DFT results

bare amorphous Al2O3, reaction Al* + ZrCl4(g) → [1 Zr in Al's place, with 1 Cl adsorbed]* + AlCl3(g) at a top Al atom (originally bonded to 3 O), 1.11 nm² cell by r²SCAN+rVV10 (remark: not checked against measurements; one patch of a glass that a learned potential made) => conversion reaction energy -0.05 eV
bare monoclinic HfO2(-111), reaction Hf* + TiCl4(g) → [1 Ti in Hf's place]* + HfCl4(g) at a top Hf atom (originally bonded to 6 O), 1.31 nm² cell by r²SCAN+rVV10 (remark: not checked against measurements) => conversion reaction energy 0.73 eV